First-principles data

With r²SCAN, we obtain for AcCuIn4 (Cmcm) a compression modulus of 60 GPa.
With r²SCAN, we obtain for Zr5NiSn3(0001) surface (P6_3/mcm) (spin-restricted) an E_vac − EF of 3.42 eV.
Calculations on Hg2GeSiP4(100) surface (I-4) with r²SCAN yield a surface energy of 0.77 J/m².
Calculations on PrNi5Sn(10-13) surface (P6_3/mmc) with r²SCAN yield a surface energy of 1.66 J/m².
Calculations on BiAsTe3 (P2_1/m) with r2SCAN+rVV10 yield a shear modulus of elasticity of 14 GPa and a modulus of elasticity in tension of 37 GPa.
Calculations on the (131) surface of monoclinic Nb6C5 (C2/m) with r²SCAN yield a non-dissociative NH3 adsorption energy with the r2SCAN functional of -1.01 eV.
Calculations on Sr16Al24O48Se3Cl (F-43m) with r²SCAN yield an E_f of -3.23 eV atom⁻¹.
With r2SCAN+rVV10, we obtain for Ag2HgSnSe4 (Pmn21) a lowest formation energy of an AB + BA antisite defect pair of 0.13 eV.
Calculations on the (001) surface of TiGa2 (I41/amd) with r²SCAN yield a surface energy of 1.36 J/m².
With r²SCAN, we obtain for NdMn4Si2(010) surface (Cmmm) a surface energy of 1.62 J/m².
With r²SCAN, we obtain for FeSc24Se23S24 (P1) a largest atom-resolved magnetic moment of 2.71 μB and a magnetization of 0.02 T.
With r²SCAN, we obtain for interstitial C in Co8Ga (I4/mmm) a single-atom carbon binding energy in the host of -1.50 eV, a ΔV_rel(C_i) of 5.5 Å³ and a change in total magnetic moment of the cell on adding one C atom of -1.56 μB.